Computed values

compound; symmetry; case; functional; remark; result
SnMoSe4; P-6m2; -; RPBE; -; density of states within about 0.2 eV of the Fermi energy 0.295 states/eV per atom
Pt5InP; P4/mmm; +1.5% biaxial strain in the (001) plane, other dimensions held; PBEsol; -; "density of states within about 0.2 eV of the Fermi energy 0.176 states/eV per atom; strain energy 10.82 meV/atom; ⟨σ∥⟩ (tension positive) 7.343 GPa"
NiFe3N; Pm-3m, no. 221; -; PBEsol; -; "density of states within about 0.2 eV of the Fermi energy 1.183 states/eV per atom; spin polarization P close to the Fermi level -40.10 %; G_VRH 74.46 GPa; E_VRH 192.6 GPa; single-crystal elastic constant C11 288.0 GPa; single-crystal elastic constant C12 88.64 GPa"
ordered CoGa0.5Al0.5; P4/mmm, no. 123; +2% uniaxial deformation along [110]; PBE; -; "density of states within about 0.2 eV of the Fermi energy 0.570 states/eV per atom; ⟨vF⟩ 2.377 10⁵ m/s; strain energy 3.613 meV/atom; axial stress under uniaxial loading (tensile positive) 4.793 GPa"
Hg3S2Se; P-3m1; on the lattice of Pb3S2Se; PBE; -; density of states within about 0.2 eV of the Fermi energy 0.506 states/eV per atom
PdNiSi2; Pmn21; -; PBEsol; -; density of states within about 0.2 eV of the Fermi energy 0.251 states/eV per atom
Al2Ni3Sb2; Cm, no. 8; -; r2SCAN; -; density of states within about 0.2 eV of the Fermi energy 0.399 states/eV per atom
ordered W0.5Mo0.5S3; P4/mmm, no. 123; P = 4 GPa; LAK; doubtful; density of states within about 0.2 eV of the Fermi energy 0.561 states/eV per atom
RuAl2; Fm-3m, no. 225; -; LDA; -; "density of states within about 0.2 eV of the Fermi energy 0.397 states/eV per atom; ⟨vF⟩ 7.840 10⁵ m/s"
Ni2PdCoSi2Ge2; Pm, no. 6; lattice fixed to that of PtPdNi2Si2Ge2; r2SCAN; -; density of states within about 0.2 eV of the Fermi energy 0.324 states/eV per atom
tetranickel nitride; P-43m, no. 215; lattice fixed to that of Mn4N; revPBE; -; density of states within about 0.2 eV of the Fermi energy 0.893 states/eV per atom
MnVTa2; P2/m, no. 10; -; SCAN; -; "density of states within about 0.2 eV of the Fermi energy 0.928 states/eV per atom; ⟨vF⟩ 3.925 10⁵ m/s"
purple gold (AuAl2); -; -; rSCAN; -; "density of states within about 0.2 eV of the Fermi energy 0.294 states/eV per atom; ⟨vF⟩ 11.27 10⁵ m/s"
ordered Zr0.4Ti0.6N; C2/m, no. 12; +2.4% uniaxial deformation along [001]; rVV10; -; density of states within about 0.2 eV of the Fermi energy 0.434 states/eV per atom
A15 V3Pt; Pm-3n; +1.5% biaxial strain in the (110) plane; PBE; -; "density of states within about 0.2 eV of the Fermi energy 1.410 states/eV per atom; strain energy 6.701 meV/atom; ⟨σ∥⟩ (tension positive) 5.223 GPa"
rock-salt yttrium monoantimonide; Fm-3m, no. 225; -; PBE; -; density of states within about 0.2 eV of the Fermi energy 0.143 states/eV per atom